Simulation summary

When Ti (10$\bar{1}$0) covered by LaOCl (001) is calculated with r2SCAN+rVV10 (remark: this method missed its lab check), the film ε$_{∞}$,zz (z along the surface normal) is 3.95.

We ran HSE06 + spin-orbit coupling on the Zn$_{x}$Cd$_{1-x}$Te (x = 0.0625)/Cd$_{x}$Mg$_{1-x}$Te (x = 0.6875) interface, pseudomorphic on CdTe(110) and found that its barrier height for electrons going from Zn$_{0.0625}$Cd$_{0.9375}$Te to Cd$_{0.6875}$Mg$_{0.3125}$Te is 0.255 eV, its barrier height for holes going from Zn$_{0.0625}$Cd$_{0.9375}$Te to Cd$_{0.6875}$Mg$_{0.3125}$Te is 0.204 eV, its calculated bandgap of Zn$_{0.0625}$Cd$_{0.9375}$Te is 1.257 eV and its calculated bandgap of Cd$_{0.6875}$Mg$_{0.3125}$Te is 1.716 eV.

We ran r2SCAN+rVV10 on SiC (110) [F$\bar{4}$3m] covered by PtCoO$_{2}$ (01$\bar{1}$2) and found that its shortest nearest-neighbor distance across the interface is 1.72 Å and its dipole potential step across the interface is -0.06 eV.

When hexagonal GaN (11$\bar{2}$0) covered by TaO$_{2}$ (100) is calculated with r2SCAN+rVV10 (remark: this method failed a lab check: work of separation), the ideal work of separation is 2.13 J/m^2.